{"compound": "Ni2FeSi", "space_group": "P4/mmm", "method": "r2SCAN meta-GGA", "calculated energy band gap [eV]": 0.0}
{"compound": "RbLuZnTe₂S", "space_group": "Cmcm", "method": "r2SCAN+rVV10", "calculated energy band gap [eV]": 1.5}
{"compound": "La₃Ru₂Ge₄", "space_group": "C2/m", "method": "r2SCAN meta-GGA", "calculated energy band gap [eV]": 0.0}
{"compound": "Ra3In2O6", "space_group": "I4/mmm", "method": "HSE06 hybrid DFT", "calculated energy band gap [eV]": 1.9}
{"compound": "ScGaAl₂S₆", "space_group": "C2/c", "method": "HSE06 hybrid DFT", "calculated energy band gap [eV]": 2.2}
{"compound": "Sr₂UHfN₄", "space_group": "P2/m", "method": "r2SCAN meta-GGA", "calculated energy band gap [eV]": 0.0}
{"compound": "Na₂MnRh₂S₆", "space_group": "C2/m", "method": "HSE06 hybrid DFT", "calculated energy band gap [eV]": 1.4}
{"compound": "Cu₂MnSnTe₂Se₂", "space_group": "C2", "method": "r2SCAN+rVV10", "calculated energy band gap [eV]": 0.2}
{"compound": "BaCa2Zr2O7", "space_group": "Imm2", "method": "HSE06 hybrid DFT", "calculated energy band gap [eV]": 4.5}
{"compound": "ScZr3Pd4", "space_group": "I4/mmm", "method": "r2SCAN meta-GGA", "calculated energy band gap [eV]": 0.0}
{"compound": "Ca3Th2UN6", "space_group": "C2/m", "method": "HSE06 hybrid DFT", "calculated energy band gap [eV]": 0.0}
{"compound": "Fe₄Ni₂GeSi", "space_group": "P4̄m2", "method": "HSE06 hybrid DFT", "calculated energy band gap [eV]": 0.0}